{"formula": "Ga7HgP4As4", "sg": "P1", "case": "far pair", "xc": "HSE06 hybrid DFT", "remark": "doubtful: it includes the strain energy of another functional's geometry", "pair binding energy (negative = bound) [eV]": -1.594}
{"formula": "FeW7B4", "sg": "Imma", "case": "middle pair", "xc": "SevenNet-0 (machine-learned potential)", "remark": "doubtful: the cell, or its vacuum, may be too small for this result", "pair binding energy (negative = bound) [eV]": 0.048}
{"formula": "In2CdGa5Se6S2", "sg": "R3m", "case": "close pair", "xc": "vdW-DF-cx", "remark": "doubtful: it includes the strain energy of another functional's geometry", "pair binding energy (negative = bound) [eV]": -0.253}
{"formula": "NaHg5S6", "sg": "P1", "case": "far pair", "xc": "DFT-LDA", "remark": "doubtful: it includes the strain energy of another functional's geometry", "pair binding energy (negative = bound) [eV]": -0.127}
{"formula": "Mg7AuC12", "sg": "Cm", "case": "far pair", "xc": "r2SCAN meta-GGA", "pair binding energy (negative = bound) [eV]": -0.946}
{"formula": "Sr2NiPt5Ga8", "sg": "Cm", "case": "intermediate pair", "xc": "PET-MAD-S 1.6 (machine-learned potential)", "pair binding energy (negative = bound) [eV]": -0.355}
{"formula": "La3Co3Ni3As5P", "sg": "Cmme", "case": "close dopant pair", "xc": "HISS", "remark": "doubtful: it includes the strain energy of another functional's geometry", "pair binding energy (negative = bound) [eV]": -0.075}
{"formula": "Sr3Hf3HO8", "sg": "I4/mcm", "case": "intermediate pair", "xc": "DFT (PBEsol)", "remark": "doubtful: the cell's symmetry or starting geometry may have kept it from a lower structure", "pair binding energy (negative = bound) [eV]": -0.467}
{"formula": "Hg13Bi2Se9Te6", "sg": "P1", "case": "dopants on mutually distant sites", "xc": "rMS-RPBEl", "remark": "doubtful: it includes the strain energy of another functional's geometry", "pair binding energy (negative = bound) [eV]": 0.135}
{"formula": "Zn10S2TeSe7", "sg": "P1", "case": "dopants on mutually distant sites", "xc": "DFT-LDA", "remark": "doubtful: it includes the strain energy of another functional's geometry", "pair binding energy (negative = bound) [eV]": -0.035}
{"formula": "Pb6SbSnS8", "sg": "P1", "case": "close dopant pair", "xc": "r2SCAN meta-GGA", "remark": "doubtful: it includes the strain energy of another functional's geometry", "pair binding energy (negative = bound) [eV]": 0.126}
{"formula": "Mg7PdC4", "sg": "Immm", "case": "close dopant pair", "xc": "HSE06 hybrid DFT", "remark": "doubtful: it includes the strain energy of another functional's geometry", "pair binding energy (negative = bound) [eV]": -0.343}
{"formula": "Li5PbNb2O8", "sg": "P2", "case": "middle pair", "xc": "rVV10", "remark": "doubtful: it includes the strain energy of another functional's geometry", "pair binding energy (negative = bound) [eV]": -0.394}
{"formula": "Au2SiSb5Se6", "sg": "P1", "case": "intermediate pair", "xc": "PET-OMat-S (machine-learned potential)", "remark": "doubtful: the cells may differ in a second way, such as a distortion that only some of them made, so their differences needn't come from the stated change", "pair binding energy (negative = bound) [eV]": 0.023}
{"formula": "Mn4BeSn7", "sg": "Immm", "case": "intermediate pair", "xc": "MACE-MPA-0 (machine-learned potential)", "pair binding energy (negative = bound) [eV]": -0.368}
{"formula": "Au8Cu7Mo", "sg": "Cmmm", "case": "dopants on mutually distant sites", "xc": "GAM", "remark": "doubtful: it includes the strain energy of another functional's geometry", "pair binding energy (negative = bound) [eV]": -0.153}
{"formula": "Y7Sc7Te2Se12", "sg": "R3", "case": "far pair", "xc": "r2SCAN+SOC", "remark": "doubtful: it includes the strain energy of another functional's geometry", "pair binding energy (negative = bound) [eV]": -0.059}
{"formula": "Hf5CdSi4", "sg": "P1", "case": "close pair", "xc": "SCAN+rVV10", "remark": "doubtful: it includes the strain energy of another functional's geometry", "pair binding energy (negative = bound) [eV]": 1.495}
{"formula": "Si10C9Br", "sg": "Cm", "case": "far pair", "xc": "SCAN", "remark": "doubtful: it includes the strain energy of another functional's geometry", "pair binding energy (negative = bound) [eV]": -0.460}
{"formula": "Pd3Nb6S16Br2", "sg": "P1", "case": "intermediate pair", "xc": "PET-OMat-S (machine-learned potential)", "remark": "doubtful: it includes the strain energy of another functional's geometry", "pair binding energy (negative = bound) [eV]": -0.105}
{"formula": "Ba4Te2PS7", "sg": "Cm", "case": "intermediate pair", "xc": "MACE-MPA-0 (machine-learned potential)", "pair binding energy (negative = bound) [eV]": -0.531}
{"formula": "Nb9Ni2Pt16", "sg": "C2/m", "case": "dopants on mutually distant sites", "xc": "SevenNet-0 (machine-learned potential)", "pair binding energy (negative = bound) [eV]": -0.022}
{"formula": "Y2NiPd7P4", "sg": "C2/m", "case": "dopants on mutually distant sites", "xc": "HSE06 hybrid DFT", "remark": "doubtful: it includes the strain energy of another functional's geometry", "pair binding energy (negative = bound) [eV]": -0.084}
{"formula": "Mg3Al2Pb10S15", "sg": "Cm", "case": "dopants on mutually distant sites", "xc": "rev-vdW-DF2", "remark": "doubtful: it includes the strain energy of another functional's geometry", "pair binding energy (negative = bound) [eV]": -0.050}
{"formula": "Sr4Ta2PN5", "sg": "C2/c", "case": "dopants on mutually distant sites", "xc": "optB88-vdW", "remark": "doubtful: it includes the strain energy of another functional's geometry", "pair binding energy (negative = bound) [eV]": -0.482}
{"formula": "Sr3Ag3Zn7Ga", "sg": "P1", "case": "close dopant pair", "xc": "HSE06 hybrid DFT", "remark": "doubtful: it includes the strain energy of another functional's geometry", "pair binding energy (negative = bound) [eV]": 0.026}
{"formula": "Nb10LiGa7", "sg": "Cm", "case": "close dopant pair", "xc": "MACE-MPA-0 (machine-learned potential)", "remark": "doubtful: the cells may differ in a second way, such as a distortion that only some of them made, so their differences needn't come from the stated change", "pair binding energy (negative = bound) [eV]": -0.690}
{"formula": "Be2Cu4Sn2PS7", "sg": "Imm2", "case": "close pair", "xc": "PET-MAD-S 1.6 (machine-learned potential)", "pair binding energy (negative = bound) [eV]": 0.293}
{"formula": "HfSc8Ge3N3", "sg": "Cm", "case": "dopants on mutually distant sites", "xc": "PET-OMAD-S (machine-learned potential)", "pair binding energy (negative = bound) [eV]": 0.071}
{"formula": "Cd2Sn4Zn2O7N", "sg": "P1", "case": "far pair", "xc": "HSE06+D3(BJ)", "remark": "doubtful: it includes the strain energy of another functional's geometry", "pair binding energy (negative = bound) [eV]": -0.027}
{"formula": "Ca4LaY3Te7S", "sg": "Cm", "case": "dopants on mutually distant sites", "xc": "r2SCAN+SOC", "remark": "doubtful: it includes the strain energy of another functional's geometry", "pair binding energy (negative = bound) [eV]": 0.054}
{"formula": "Ge14Sb2Se19", "sg": "P1", "case": "close dopant pair", "xc": "r2SCAN+rVV10", "remark": "doubtful: the cells may differ in a second way, such as a distortion that only some of them made, so their differences needn't come from the stated change", "pair binding energy (negative = bound) [eV]": -0.238}